Calculated properties

compound	case	method	remark	result
an O vacancy near the interface of amorphous Al2O3 on amorphous InGa3Zn2O8	6.5 Å into the amorphous InGa3Zn2O8 from interface 2, at a site bonded to 1 Ga + 2 In + 1 Zn	HSE06	one site in one model; the glass itself may hold the carrier; a nearby site is lower; a lower state of another sort isn't counted; not converged with the cell's size; a lower structure may be missing; this method missed its lab check	+2/0 CTL referenced to the VBM of amorphous InGa3Zn2O8 2.75 eV; separation between the amorphous InGa3Zn2O8 conduction-band edge and the +2/0 trap level, EC − Et 0.11 eV; +2/0 CTL referenced to the VBM of amorphous Al2O3 2.34 eV; separation between the amorphous Al2O3 conduction-band edge and the +2/0 trap level, EC − Et 3.10 eV
substitutional Mg on an Ga site near the amorphous HfO2/amorphous InGa3Zn2O8 interface	at a depth of 2.9 Å in amorphous InGa3Zn2O8 from interface 1	TASK	one site in one model; the same calculation in HSE06 missed its lab check	+1/0 CTL referenced to the VBM of amorphous InGa3Zn2O8 0.04 eV; 0/-1 CTL referenced to the VBM of amorphous InGa3Zn2O8 0.67 eV